## In2Al2PSb3 (R3m)
LAK results
remark: doubtful: it includes the strain energy of another functional's geometry
formation energy: -0.26 eV/atom